{"formula": "Zn2InTaN4", "sg": "I-42m", "xc": "r2SCAN+rVV10", "shear modulus [GPa]": 62, "E [GPa]": 165}
{"formula": "K2MgS2", "sg": "Ibam", "xc": "DFT-r2SCAN", "shear modulus [GPa]": 12, "E [GPa]": 31}
{"formula": "RhSe2", "sg": "Pnma", "xc": "DFT-r2SCAN", "shear modulus [GPa]": 48, "E [GPa]": 124}
{"formula": "LiNiSn", "sg": "Pnma", "xc": "DFT-r2SCAN", "shear modulus [GPa]": 28, "E [GPa]": 71}
{"formula": "CaY4Ge4Te", "sg": "Pmmn", "xc": "DFT-r2SCAN", "shear modulus [GPa]": 46, "E [GPa]": 112}
{"formula": "Mg4Al6O12Se", "sg": "I-43m", "xc": "DFT-r2SCAN", "shear modulus [GPa]": 43, "E [GPa]": 114}
{"formula": "ZrSn3O8", "sg": "P-42_1m", "xc": "DFT-r2SCAN", "shear modulus [GPa]": 97, "E [GPa]": 253}
{"formula": "Hf15WC16", "sg": "Im-3m", "xc": "DFT-r2SCAN", "shear modulus [GPa]": 205, "E [GPa]": 485}
{"formula": "Mo2ReAsTe3", "sg": "P-1", "xc": "DFT-r2SCAN", "shear modulus [GPa]": 20, "E [GPa]": 52}
{"formula": "Co10Te3", "sg": "P6_3/mmc", "xc": "DFT-r2SCAN", "shear modulus [GPa]": 24, "E [GPa]": 65}
{"formula": "CsRh14Te2", "sg": "P4/mmm", "xc": "r2SCAN+rVV10", "shear modulus [GPa]": 74, "E [GPa]": 183}
{"formula": "CaMo3F20", "sg": "P-1", "xc": "r2SCAN+U+rVV10", "shear modulus [GPa]": 8, "E [GPa]": 20}
{"formula": "KNaO", "sg": "P4/nmm", "xc": "DFT-r2SCAN", "shear modulus [GPa]": 19, "E [GPa]": 50}
{"formula": "TiO2", "sg": "C2/m", "xc": "DFT-r2SCAN", "shear modulus [GPa]": 38, "E [GPa]": 99, "experiment": "TiO2 (phase not stated): Young's modulus = 285 GPa (ceramic); TiO2 (rutile, P42/mnm): shear modulus = 108.1 GPa"}
{"formula": "Li2ZnF4", "sg": "P4_122", "xc": "DFT-r2SCAN", "shear modulus [GPa]": 30, "E [GPa]": 78}
{"formula": "Ti2W", "sg": "P-3m1", "xc": "DFT-r2SCAN", "shear modulus [GPa]": 52, "E [GPa]": 141}
{"formula": "HfZr2TiSi6Se2", "sg": "Amm2", "xc": "DFT-r2SCAN", "shear modulus [GPa]": 76, "E [GPa]": 180}
{"formula": "BiInTe", "sg": "Pnma", "xc": "r2SCAN+rVV10", "shear modulus [GPa]": 15, "E [GPa]": 37}
{"formula": "Be2GaGeSiN5", "sg": "P2_1", "xc": "DFT-r2SCAN", "shear modulus [GPa]": 153, "E [GPa]": 372}
{"formula": "Mn7Si12", "sg": "I4_122", "xc": "DFT-r2SCAN", "shear modulus [GPa]": 143, "E [GPa]": 335}
{"formula": "AgTaO3", "sg": "R-3c", "xc": "DFT-PBEsol", "shear modulus [GPa]": 73, "E [GPa]": 195}
{"formula": "Pr7O8Te2", "sg": "P-4m2", "xc": "r2SCAN+D4", "shear modulus [GPa]": 35, "E [GPa]": 91}
{"formula": "TiGe2F8", "sg": "Pc", "xc": "r2SCAN+rVV10", "shear modulus [GPa]": 15, "E [GPa]": 36}
{"formula": "ordered ZrGe0.125Si0.875", "sg": "C2", "xc": "DFT-r2SCAN", "shear modulus [GPa]": 96, "E [GPa]": 236}
{"formula": "CoRuP2", "sg": "Pmc2_1", "xc": "DFT-r2SCAN", "shear modulus [GPa]": 112, "E [GPa]": 286}
{"formula": "CaAu2HfO4", "sg": "P2/m", "xc": "DFT-r2SCAN", "shear modulus [GPa]": 36, "E [GPa]": 99}
{"formula": "TiVAl2", "sg": "I4/mmm", "xc": "DFT-r2SCAN", "shear modulus [GPa]": 66, "E [GPa]": 166}
{"formula": "ordered SiTe1.5Se0.5", "sg": "I-4", "xc": "DFT-r2SCAN", "shear modulus [GPa]": 2, "E [GPa]": 5}
{"formula": "Ca3Cu2Ga9", "sg": "Immm", "xc": "DFT-r2SCAN", "shear modulus [GPa]": 46, "E [GPa]": 112}
{"formula": "HfTa3C4", "sg": "Pm-3m", "xc": "DFT-r2SCAN", "shear modulus [GPa]": 229, "E [GPa]": 553}
{"formula": "Zr2RuPd2Bi2", "sg": "I4/mmm", "xc": "DFT-r2SCAN", "shear modulus [GPa]": 18, "E [GPa]": 49}
{"formula": "rhombohedral GeSe", "sg": "R3m", "xc": "r2SCAN+rVV10", "shear modulus [GPa]": 27, "E [GPa]": 67}